Computed values

[BSE on r2SCAN] Mg3Si(BO3)2(CO3)2 in C2: B K-edge linear dichroism = 27.90 Mb